the first transition state in the aqueous cleavage of the Si-N bond of Si(OH)2F-NHSiH3 (a cluster model of silicon nitride) by HO2⁻ (keeping its O-O bond), 3 further explicit waters, etchant at 1 mol/L, associative path; at this point: Si-O forms
functional: B3LYP-D4/C-PCM
distance between the central Si and the leaving N: 1.713 Å
modulus of the imaginary frequency ωi: 123 cm-1
Si···O distance for the bond being formed: 2.364 Å
attack angle relative to the bond to the leaving group: 80 degrees

a-In–Ga–Zn–O with cation ratio In:Ga:Zn = 2:3:1, O atom (bonded to 3 In and 1 Ga; 2.94 Å from the defect) at interstitial H (charge +1; as a hydroxyl; nearest metals Ga at 2.5 Å, In at 2.6 Å, In at 2.8 Å, In at 2.8 Å and In at 3.1 Å)
functional: LAK on r2SCAN geometries
remark: such values missed their lab check; a learned potential made the glass; the sign means little, as η is near 1
oxygen-17 quadrupolar coupling C_Q: -2.40 MHz

gas-phase dissociative electron attachment e⁻ + Mn(EtCp)(OH) → Mn(EtCp)⁻ + OH
functional: r2SCAN-D4//ωB97X-D3(BJ)
remark: not checked against measurements
0 K thermochemical limit for the reaction: 3.72 eV

isolated Cu adatom at the B-type step (triangular microfacet) on Re(0001)
functional: DFT (PBEsol)
energy change on moving from the terrace to the foot of the step: -0.474 eV